HSE06 predicts that a palladium-for-rhodium substitution in La3Ir7Rh2 [No. 12] (substitution level 1/6) has a density of electronic states g(E) within roughly 0.4 eV on either side of the Fermi level of 0.596 states/eV per atom.
PBEsol predicts that Sc4IrNi2 [No. 166] has a density of electronic states g(E) within roughly 0.2 eV on either side of the Fermi level of 0.502 states/eV per atom, a polycrystalline shear modulus in the Voigt-Reuss-Hill approximation of 49.92 GPa, a Hill-averaged Young's modulus of 128.9 GPa, an elastic stiffness coefficient c11 of 171.8 GPa, an elastic stiffness coefficient c12 of 76.44 GPa and an elastic stiffness coefficient c13 of 71.73 GPa.